## monoclinic Sr4O3F2 (C2/m), (001) face, 15.3 Å slab
PBEsol+D3 results
surface energy per unit area: 0.52 J m-2

## monoclinic K4ThO4 (C2/m), (010) face, 3.7 Å slab
PBEsol results
surface energy per unit area: 0.50 J m-2

## tetragonal KAgSe (P4/nmm), (100) face, 4.4 Å slab
PBEsol+D3(BJ) results
remark: doubtful: it includes the strain energy of another functional's geometry
surface energy per unit area: 0.67 J m-2

## tetragonal Au4Cu4Ge (I4/mmm), (001) face, 7.5 Å slab
PET-MAD-S 1.6 (machine-learned potential) results
surface energy per unit area: 1.15 J m-2

## tetragonal V5Cr3 (P4/mmm), (110) face, 10.2 Å slab
r²SCAN results
surface energy per unit area: 2.95 J m-2

## pyrite-type GeN2, (001) face, 9.4 Å slab
HSE06 results
surface energy per unit area: 1.83 J m-2

## monoclinic Hf3TaNb2C6 (C2/m), (010) face, 9.6 Å slab
r²SCAN+SOC results
remark: doubtful: it includes the strain energy of another functional's geometry
surface energy per unit area: 3.53 J m-2

## orthorhombic lithium peroxide (Pnma), (010) face, 9.8 Å slab
HSE12s results
remark: doubtful: it includes the strain energy of another functional's geometry
surface energy per unit area: 0.64 J m-2

## orthorhombic In3B2PAs4 (Imm2), (100) face, 5.7 Å slab
HSE06 results
remark: doubtful: it includes the strain energy of another functional's geometry
surface energy per unit area: 0.54 J m-2

## MgGa (P-6m2), (11-20) surface, 7.9 Å film
r²SCAN results
surface energy per unit area: 0.66 J m-2

## orthorhombic CoNi (Pnma), (100) face, 8.5 Å slab
PBEsol results
surface energy per unit area: 2.62 J m-2

## tetragonal W2RuPt (I4/mmm), (100) face, 5.8 Å slab
LDA results
remark: doubtful: it includes the strain energy of another functional's geometry
surface energy per unit area: 3.93 J m-2

## rhombohedral InSbTe2 (R-3m), (10-10) face, 5.1 Å slab
HISS results
remark: doubtful: it includes the strain energy of another functional's geometry
surface energy per unit area: 0.17 J m-2

## monoclinic RbTlS (C2/m), (110) face, 4.2 Å slab
PBEsol results
surface energy per unit area: 0.18 J m-2

## hexagonal TaFeB4 (P6/mmm), (11-20) face, 6.2 Å slab
r²SCAN+rVV10 results
remark: doubtful: it includes the strain energy of another functional's geometry
surface energy per unit area: 2.76 J m-2

## rhombohedral strontium stannate (R-3c), (11-20) face, 8.6 Å slab
r²SCAN results
surface energy per unit area: 1.37 J m-2

## tetragonal YAu2 (I4/mmm), (001) face, 4.5 Å slab
HSE06 results
remark: doubtful: it includes the strain energy of another functional's geometry
surface energy per unit area: 1.13 J m-2

## tetragonal lithium hexafluorogermanate (P4_2/mnm), (100) face, 9.2 Å slab
N12 results
remark: doubtful: it includes the strain energy of another functional's geometry
surface energy per unit area: 0.77 J m-2

## trigonal Zr2N (P-3m1), (10-10) face, 5.6 Å slab
PBEsol results
surface energy per unit area: 2.41 J m-2

## monoclinic potassium tetrachloroferrate(III) (P2_1/c), (001) face, 9.7 Å slab
PBEsol results
surface energy per unit area: 0.05 J m-2

## CrGe (P6/mmm), (10-10) surface, 5.7 Å film
LDA results
remark: doubtful: it includes the strain energy of another functional's geometry
surface energy per unit area: 2.40 J m-2

## rhombohedral In5NAs3Sb (R3m), (11-20) face, 4.2 Å slab
PBEsol results
surface energy per unit area: 0.30 J m-2

## monoclinic potassium tetrafluoromanganate(III) (P2_1/c), (010) face, 7.7 Å slab
PBEsol results
surface energy per unit area: 0.26 J m-2

## ScTi2Co3 (P4/mmm), (101) surface, 11.3 Å film
r²SCAN results
remark: doubtful
surface energy per unit area: 2.47 J m-2